Crystal, Case, Method, Remark, N 1s XPS peak position on a Fermi-referenced binding-energy scale calibrated with one measured line [eV]
"H/Ru(0001) (1 ML, fcc hollow)", "N atom (in C9H24NO3Si, which has no bond to the surface; bonded to 3 H and C; donating an H bond to O) of reacted (3-aminopropyl)triethoxysilane (turned into C9H24NO3Si (with H from the slab, with no bond to the surface)), coverage 0.63 per nm²", PBEsol ΔSCF on r2SCAN+rVV10 geometries, "its lab check passed, but had no case like this; other products may be lower; a charge-transfer final state, so the main line may lie higher", 401.80